Simulation summary

Q: What does DFT (r2SCAN) give for Pd6Cu2Al in Fmmm?
A: The average Bader volume per Pd atom is 16.4 Å³, the average Bader volume per Cu atom is 10.8 Å³ and the average Bader volume per Al atom is 5.6 Å³.